Calculated properties

When the gas-phase reaction SiCl4 + H2O → SiCl3(OH) + HCl is calculated with CCSD(T)//PBE0-D3(BJ) (remark: not checked against measurements; the barrier from the reactants' complex may be much higher), the Δ‡H (one step, 298 K, from separated reactants) is 95.9 kJ mol⁻¹.
When the gas-phase reaction H2O + Si(OCH3)(OSiH3)3 → CH3OH + Si(OH)(OSiH3)3 (second reactant: a molecular model of a methoxy group; surface modeled: silica) is calculated with PBE0-D3(BJ)//ωB97X-D3(BJ) (remark: not checked against measurements), the 298 K activation enthalpy for the singlet channel measured from the separated-reactant asymptote is 76.3 kJ mol⁻¹.
We ran PBE0-D3(BJ) on the gas-phase reaction CoCl2 + SiH4 → CoHCl + SiH3Cl (remark: not checked against measurements; the saddle lies below the separated products; oxidative addition wasn't searched) and found that its Δ‡H (one step, 298 K, from separated reactants) is 63.3 kJ mol⁻¹ and its activation entropy at 298 K and 1 bar for a single step, relative to separated reactants is -112 J/(mol K).
When the gas-phase ligand-exchange reaction MoO2I2 + SiH2Cl2 → MoO2ClI + SiH2ClI is calculated with PW6B95-D3(BJ)//ωB97X-D3(BJ) (remark: not checked against measurements), the 298 K activation enthalpy for the singlet channel measured from the separated-reactant asymptote is 98.0 kJ mol⁻¹.